Simulation summary

We ran r2SCAN + SOC on Ag2SrSi2 [I4/mmm] (remark: not checked against measurements) and found that its (ρ₀λ)_a, constant mean free path is 17.5 ×10⁻¹⁶ Ω m², its ρ₀λ product along c (constant mean free path approximation) is 12.5 ×10⁻¹⁶ Ω m² and its (ρ₀λ)_avg, average over transport directions, constant mean free path is 15.4 ×10⁻¹⁶ Ω m².